Calculated properties

With r2SCAN, we obtain for an arsenic-on-tellurium substitution (AsTe) in zinc blende MgTe (1-in-16 replacement) an energy of substitution of 2.32 eV. Calculations on a neutral missing tin atom (VSn) in AgSnBi [R-3m] (24-atom cell, μ_i = μ_i(pure element)) with PBEsol yield a defect formation enthalpy ΔH_f of 1.23 eV. Calculations on CaNi4Si6 [I-42m] with LDA yield an electronic DOS in a window of about ±0.4 eV centered on the Fermi energy of 0.363 states/eV per atom. With r2SCAN, we obtain for a sodium-on-titanium substitution (NaTi) (site 2 of 2) in D024 TiPt3 (1-in-8 replacement) an energy of substitution of 2.42 eV. With PBEsol, we obtain for the (100) surface of Sr2CuGaO3S [P4/nmm] (5.8 Å thin film) a γ_surf of 0.95 J/m². Calculations on In2Al5P2As5 [Cm] with r2SCAN+D3(BJ) yield a calculated largest E_g near the Fermi energy of 1.389 eV and a calculated energy gap between occupied and unoccupied states of 1.389 eV. Calculations on the (100) surface of BaZrN2 [P4/nmm] (4.1 Å film) with PBEsol yield an E_vac − E_CBM of 1.38 eV. Calculations on CoNiV4Se8 [P-1] with r2SCAN (remark: doubtful: the average over energy may be far from the value at the Fermi level itself, and can even change the other way) yield an electronic DOS in a window of about ±0.4 eV centered on the Fermi energy of 0.701 states/eV per atom. With PBEsol, we obtain for a cadmium-on-zinc substitution (CdZn) in Zr4ZnInC2 [P-6m2] (1-in-4 replacement) an electronic DOS in a window of about ±0.4 eV centered on the Fermi energy of 0.554 states/eV per atom. With r2SCAN, we obtain for a neutral missing oxygen atom (VO) in Y3AlO [Pm-3m] (40-atom cell, μ_i = μ_i(pure element)) a defect formation enthalpy ΔH_f of 6.99 eV. With MEAM (force field), we obtain for Pd6Al5 [Immm] an average volume per atom of 14.0 Å³/atom. With WC, we obtain for the (010) surface of HfTa2MoC4 [C2/m] (4.7 Å film) an electronic DOS in a window of about ±0.2 eV centered on the Fermi energy of 0.610 states/eV per atom.